{"formula": "Zr19N20", "sg": "P-3m1, no. 164", "case": "(0001) slab", "xc": "r2SCAN", "work function [eV]": 6.64}
{"formula": "Be24Hf23Zr2Te24", "sg": "Pmm2", "xc": "r2SCAN+rVV10", "net moment [μB per atom]": 0.00}